DFT results

With HISS, we obtain for cubic InZnSc2 (space group #225) a near-Fermi-level density of states (DOS, window half-width ≈ 0.2 eV) of 0.504 states/eV per atom and an average electron speed at the Fermi level of 4.478 10⁵ m/s.